DFT results

When barium replacing lanthanum (BaLa) (site 2 of 2) in W2La2O9 (P-1) (1-in-4 replacement) is calculated with SOGGA, the net spin moment of the cell is 0.999 μB and the largest spin moment on one atom is 0.463 μB.